Q: What does DD-RSH-CAM give for Tl at the Cd position (TlCd) (site 2 of 4) in Cd<sub>4</sub>S<sub>3</sub>Te [No. 6] (1/16 substitution) (remark: doubtful)?
A: The calculated width of the largest electronic gap close to E<sub>F</sub> is 0.643 eV.